Simulation summary

Formula; Space group; Method; Remark; Result; measured
ordered K₀.₅Li₀.₅O; P2₁/m; DFT-HSE06; -; computed lowest direct bandgap 4.36 eV; -
Cu₃Fe₂O₆; Im-3m; r2SCAN+U; -; computed lowest direct bandgap 1.12 eV; -
Rb₃SmSb₂; Cmce; DFT-HSE06; 4f levels left out; computed lowest direct bandgap 1.69 eV; -
diindium tritelluride; P6₁; r2SCAN+rVV10; -; computed lowest direct bandgap 1.21 eV; In2Te3 (F-43m): smallest direct gap 1.14 eV (298 K)
Ba3Nb2O8; C2/c; DFT-HSE06; -; computed lowest direct bandgap 6.20 eV; -
LiScP8; P-1; DFT-HSE06; -; computed lowest direct bandgap 1.06 eV; -
YAl₃O₆; C2/c; DFT-HSE06; -; "computed lowest direct bandgap 6.54 eV; bandgap calculated with spin–orbit coupling (SOC) 6.25 eV"; -
silicon disulfide; P4₂/nmc; DFT-HSE06; -; computed lowest direct bandgap 2.92 eV; -